Zr2Pd9Zn (space group #123), silver substitutional on palladium (Ag_{Pd}) (site 4 of 4), 1 in 36 / HSE06 (remark: doubtful: it includes the strain energy of another functional's geometry) / substitution energy E_sub: 0.6 eV
FeCo2B (space group #62), (010) facet, 9.8 Å film / PBEsol / WF: 4.3 eV
CaNi4O8 (space group R-3m), P substituting for O (site 1 of 2), 1 in 16 / PBEsol+DMFT / largest screened d-shell local moment in the paramagnetic phase: 1.776 Bohr magnetons / largest equal-time local magnetic moment of any d shell: 1.843 Bohr magnetons
Rb2NbCl6 (space group #225), iodine substitutional on chlorine (I_{Cl}), 1 in 24 / PBEsol / mean density of states in a window of roughly ±0.4 eV centred on EF: 0.772 states/eV per atom